Simulation summary

PBEsol run on Cd3Mn3S2Se4 (P-3m1) (remark: not the ground state) finished: B0 = 61 GPa
PET-MAD-S 1.6 (machine-learned potential) run on PbGe₇ (P3m1) finished: B0 = 54 GPa
PBEsol run on WCu₂Al (P4/mmm) finished: B0 = 189 GPa
PET-OMat-S+D3(BJ) (machine-learned potential) run on K₂TiH₆ (P6̄2m) finished: B0 = 42 GPa
PET-MAD-S 1.6 (machine-learned potential) run on BaAuGaGe₂ (I4̄m2) finished: B0 = 60 GPa
N12 run on ScInS₂ (P6₃/mmc) finished: B0 = 51 GPa
MACE-MPA-0 (machine-learned potential) run on MgHfCu4Zn2 (P4/mmm) finished: B0 = 102 GPa
PBEsol run on Pd₆CuAu₂Zn₃ (Cmmm) finished: B0 = 177 GPa
LDA run on Ca₃ZnO₄ (Pm3̄m) finished: B0 = 138 GPa
PBEsol run on Ca3GeF2 (Cmcm) finished: B0 = 45 GPa
PET-OMat-S (machine-learned potential) run on BaAu (R3̄m) finished: B0 = 23 GPa
PET-OMAD-S (machine-learned potential) run on Ta₂Nb₂CN (Pm) finished: B0 = 227 GPa
PBEsol run on Ta₅Mo (P3̄m1) finished: B0 = 217 GPa
PET-OMat-S (machine-learned potential) run on LaYGa₂Zn₂ (P3̄m1) finished: B0 = 67 GPa
PBEsol run on Ti4GeC2P (P-6m2) finished: B0 = 180 GPa
PET-OMAD-S (machine-learned potential) run on NbMo₂Rh (Ama2) finished: B0 = 233 GPa
PBEsol run on Ba₂TlVO₆ (I4/m) finished: B0 = 142 GPa
PBEsol run on IrCuIn₄ (P4/mmm) finished: B0 = 93 GPa
PET-OMAD-S (machine-learned potential) run on La₂YCd (P4/mmm) finished: B0 = 39 GPa
SevenNet-0 (machine-learned potential) run on NbMoSi4 (P4/mmm) finished: B0 = 185 GPa
PBEsol run on SrCaCu4Si4 (Cmmm) finished: B0 = 99 GPa
PBEsol run on Sr₂Zn₃Al (Cm) finished: B0 = 42 GPa
PBEsol run on ordered Mg₀.₅Cd₀.₂₅Hg₀.₂₅S₀.₅Se₀.₅ (Pmm2) finished: B0 = 54 GPa
PBEsol run on InGaAlSb₃ (P3m1) finished: B0 = 48 GPa
PBEsol run on ordered IrPTe₀.₂₅S₀.₇₅ (R3) finished: B0 = 198 GPa
PBEsol run on Nb3Mo3PtAl (Pmm2) finished: B0 = 228 GPa
SevenNet-0+D3(BJ) (machine-learned potential) run on BaCaSe2O6 (R-3) finished: B0 = 52 GPa
PET-OMat-S (machine-learned potential) run on TaNb₂W₃C₃ (P3m1) finished: B0 = 258 GPa
PBEsol run on Cs₃WO₃F₃ (R3) finished: B0 = 31 GPa
PBEsol run on Rb₂HfBr₆ (I4/m) finished: B0 = 11 GPa
PBEsol run on ordered W₁.₅Mo₁.₅Pt (P4̄m2) finished: B0 = 305 GPa
PBEsol run on ordered Cs₀.₅K₀.₅GaS₂ (I422) finished: B0 = 28 GPa